Calculated properties

formula, space group, system, functional, remark, substitution energy [eV]
tetragonal ordered Mg1.5Zn0.5Au, P4/mmm, "platinum incorporated on the gold sublattice (Pt_{Au}), 1 in 16", optB88-vdW, doubtful: it includes the strain energy of another functional's geometry, -0.48